{"compound": "BHCl on the (110) surface of tungsten", "method": "rev-vdW-DF2", "d_min(B–W), adsorbate B to surface W [Å]": 2.15, "d_min(H–W), adsorbate H to surface W [Å]": 1.93, "d_min(Cl–W), adsorbate Cl to surface W [Å]": 2.89, "r(B–H) within the adsorbate [Å]": 1.29, "r(B–Cl) within the adsorbate [Å]": 1.80}